DFT results

Task: estimate the DFT (r2SCAN) result for triclinic Pd13Ge2 (P-1).
Answer: rigidity modulus 32.8 GPa, Young's modulus of elasticity 92.2 GPa, Poisson's ratio ν 0.41, volumetric mass density 11.3 g cm⁻³, K 166 GPa and A_U 6.5

Task: estimate the DFT (r2SCAN) result for PrRe4Si2 (Cmmm).
Answer: rigidity modulus 118 GPa, Young's modulus of elasticity 290 GPa, Poisson's ratio ν 0.23, volumetric mass density 13 g cm⁻³, K 177 GPa and A_U 0.35

Q: What does DFT (r2SCAN) give for rhombohedral Sc4PtCu2Ag (R-3m)?
A: The rigidity modulus is 40.1 GPa, the Young's modulus of elasticity is 107 GPa, the Poisson's ratio ν is 0.33, the volumetric mass density is 7.07 g cm⁻³, the K is 106 GPa and the A_U is 0.22.

Q: What does DFT (r2SCAN) give for tetragonal U2Pd2In (P4/mbm)?
A: The rigidity modulus is 32.8 GPa, the Young's modulus of elasticity is 87.8 GPa, the Poisson's ratio ν is 0.34, the volumetric mass density is 11.7 g cm⁻³, the K is 91.2 GPa and the A_U is 0.46.

Task: estimate the DFT (r2SCAN) result for AgZnAl2 (R-3m).
Answer: rigidity modulus 36.3 GPa, Young's modulus of elasticity 96.5 GPa, Poisson's ratio ν 0.33, volumetric mass density 5.91 g cm⁻³, K 93.4 GPa and A_U 1.1

Q: What does r2SCAN+rVV10 give for SrSb3 (C2/m)?
A: The rigidity modulus is 20.1 GPa, the Young's modulus of elasticity is 50.3 GPa, the Poisson's ratio ν is 0.25, the volumetric mass density is 5.84 g cm⁻³, the K is 33.2 GPa and the A_U is 1.1.

Q: What does DFT (r2SCAN) give for rhombohedral AgAu2Sn4 (R-3m)?
A: The rigidity modulus is 16.6 GPa, the Young's modulus of elasticity is 46.4 GPa, the Poisson's ratio ν is 0.40, the volumetric mass density is 9.64 g cm⁻³, the K is 74.7 GPa and the A_U is 0.65.

Task: estimate the DFT (r2SCAN) result for hexagonal Ti2PdC (P6_3/mmc).
Answer: rigidity modulus 62.1 GPa, Young's modulus of elasticity 167 GPa, Poisson's ratio ν 0.35, volumetric mass density 6.80 g cm⁻³, K 182 GPa and A_U 0.78

Task: estimate the r2SCAN+rVV10 result for orthorhombic RbGdZnTe3 (Cmcm).
Answer: rigidity modulus 12.4 GPa, Young's modulus of elasticity 31.6 GPa, Poisson's ratio ν 0.27, volumetric mass density 5.60 g cm⁻³, K 21.3 GPa and A_U 3.7

Q: What does DFT (r2SCAN) give for Ta2Co2Al (P4/mbm)?
A: The rigidity modulus is 99.2 GPa, the Young's modulus of elasticity is 255 GPa, the Poisson's ratio ν is 0.29, the volumetric mass density is 11.7 g cm⁻³, the K is 199 GPa and the A_U is 0.22.

Q: What does r2SCAN+rVV10 give for monoclinic La6SbAs2P3 (C2/m)?
A: The rigidity modulus is 43.7 GPa, the Young's modulus of elasticity is 109 GPa, the Poisson's ratio ν is 0.25, the volumetric mass density is 5.64 g cm⁻³, the K is 71.4 GPa and the A_U is 0.79.

Task: estimate the DFT (r2SCAN) result for tetragonal Zr2PdH2 (I4/mmm).
Answer: rigidity modulus 29.1 GPa, Young's modulus of elasticity 81.7 GPa, Poisson's ratio ν 0.40, volumetric mass density 7.48 g cm⁻³, K 136 GPa and A_U 1.6

Q: What does r2SCAN+rVV10 give for monoclinic La4N2Se3 (C2/m)?
A: The rigidity modulus is 26.3 GPa, the Young's modulus of elasticity is 67.3 GPa, the Poisson's ratio ν is 0.28, the volumetric mass density is 5.96 g cm⁻³, the K is 43.1 GPa and the A_U is 1.7.

Q: What does DFT (r2SCAN) give for tetragonal TbBi2O4I (P4/mmm)?
A: The rigidity modulus is 41.4 GPa, the Young's modulus of elasticity is 105 GPa, the Poisson's ratio ν is 0.26, the volumetric mass density is 8.58 g cm⁻³, the K is 66.0 GPa and the A_U is 1.3.

Q: What does DFT (r2SCAN) give for TiSnO4 (Cmmm)?
A: The rigidity modulus is 109 GPa, the Young's modulus of elasticity is 280 GPa, the Poisson's ratio ν is 0.29, the volumetric mass density is 5.67 g cm⁻³, the K is 217 GPa and the A_U is 1.7.

Q: What does DFT (r2SCAN) give for orthorhombic Y4C2P (Cmcm)?
A: The rigidity modulus is 65.1 GPa, the Young's modulus of elasticity is 160 GPa, the Poisson's ratio ν is 0.23, the volumetric mass density is 4.88 g cm⁻³, the K is 99.5 GPa and the A_U is 0.18.

Q: What does DFT (r2SCAN) give for hexagonal ordered TiSb0.5P0.5 (P6_3/mmc)?
A: The rigidity modulus is 76.7 GPa, the Young's modulus of elasticity is 190 GPa, the Poisson's ratio ν is 0.24, the volumetric mass density is 5.72 g cm⁻³, the K is 121 GPa and the A_U is 0.60.

Q: What does DFT (r2SCAN) give for cubic ScMgRhPd (F-43m)?
A: The rigidity modulus is 27.4 GPa, the Young's modulus of elasticity is 76.7 GPa, the Poisson's ratio ν is 0.40, the volumetric mass density is 7.17 g cm⁻³, the K is 127 GPa and the A_U is 6.2.

Task: estimate the DFT (r2SCAN) result for hexagonal TmRu3B2 (P6/mmm).
Answer: rigidity modulus 113 GPa, Young's modulus of elasticity 293 GPa, Poisson's ratio ν 0.30, volumetric mass density 10.6 g cm⁻³, K 242 GPa and A_U 0.17

Task: estimate the DFT (r2SCAN) result for monoclinic Sr2(SeO4)F2 (C2/c).
Answer: rigidity modulus 21.7 GPa, Young's modulus of elasticity 58.9 GPa, Poisson's ratio ν 0.36, volumetric mass density 4.53 g cm⁻³, K 68.8 GPa and A_U 4.3

Q: What does DFT (r2SCAN) give for Mg4TiPt5 (P4/mmm)?
A: The rigidity modulus is 64.4 GPa, the Young's modulus of elasticity is 168 GPa, the Poisson's ratio ν is 0.30, the volumetric mass density is 12 g cm⁻³, the K is 143 GPa and the A_U is 0.88.

Task: estimate the DFT (r2SCAN) result for orthorhombic Ca6PtAu (Amm2).
Answer: rigidity modulus 13.0 GPa, Young's modulus of elasticity 33.7 GPa, Poisson's ratio ν 0.30, volumetric mass density 4.12 g cm⁻³, K 27.1 GPa and A_U 0.58

Task: estimate the DFT (r2SCAN) result for monoclinic Zr2Ta3Ge4 (P2_1/c).
Answer: rigidity modulus 101 GPa, Young's modulus of elasticity 253 GPa, Poisson's ratio ν 0.26, volumetric mass density 10.8 g cm⁻³, K 174 GPa and A_U 0.10

Task: estimate the DFT (r2SCAN) result for tetragonal NbCuIn (I4mm).
Answer: rigidity modulus 64.8 GPa, Young's modulus of elasticity 168 GPa, Poisson's ratio ν 0.30, volumetric mass density 8.95 g cm⁻³, K 140 GPa and A_U 0.66

Task: estimate the DFT (r2SCAN) result for Ca3ZnO4 (Cmmm).
Answer: rigidity modulus 58.5 GPa, Young's modulus of elasticity 152 GPa, Poisson's ratio ν 0.30, volumetric mass density 4.08 g cm⁻³, K 126 GPa and A_U 0.85

Task: estimate the r2SCAN+U result for monoclinic AlWO4 (C2/m).
Answer: rigidity modulus 153 GPa, Young's modulus of elasticity 385 GPa, Poisson's ratio ν 0.26, volumetric mass density 7.67 g cm⁻³, K 263 GPa and A_U 0.83
In the lab, it shows a density of 7.69 g/cm³ (single crystal).

Q: What does DFT (r2SCAN) give for orthorhombic VMnAs2 (Pnnm)?
A: The rigidity modulus is 61.2 GPa, the Young's modulus of elasticity is 146 GPa, the Poisson's ratio ν is 0.20, the volumetric mass density is 6.25 g cm⁻³, the K is 79.6 GPa and the A_U is 0.49.

Task: estimate the DFT (r2SCAN) result for monoclinic HgPdP2O7 (C2/c).
Answer: rigidity modulus 22.2 GPa, Young's modulus of elasticity 56.9 GPa, Poisson's ratio ν 0.28, volumetric mass density 5.22 g cm⁻³, K 30.6 GPa and A_U 6.7

Task: estimate the r2SCAN+rVV10 result for monoclinic As2O2Cl6 (P2_1/c).
Answer: rigidity modulus 7.5 GPa, Young's modulus of elasticity 18.4 GPa, Poisson's ratio ν 0.23, volumetric mass density 2.85 g cm⁻³, K 11.2 GPa and A_U 0.47

Q: What does DFT (r2SCAN) give for ZnCoON (P4/nmm)?
A: The rigidity modulus is 44.4 GPa, the Young's modulus of elasticity is 122 GPa, the Poisson's ratio ν is 0.37, the volumetric mass density is 5.41 g cm⁻³, the K is 151 GPa and the A_U is 1.0.

Task: estimate the DFT (r2SCAN) result for tetragonal Sc5PdAl4 (P4/mmm).
Answer: rigidity modulus 45.0 GPa, Young's modulus of elasticity 115 GPa, Poisson's ratio ν 0.28, volumetric mass density 3.85 g cm⁻³, K 88.1 GPa and A_U 3.0

Q: What does DFT (r2SCAN) give for tetragonal MoFe4 (I4/m)?
A: The rigidity modulus is 86.7 GPa, the Young's modulus of elasticity is 227 GPa, the Poisson's ratio ν is 0.31, the volumetric mass density is 8.58 g cm⁻³, the K is 198 GPa and the A_U is 0.30.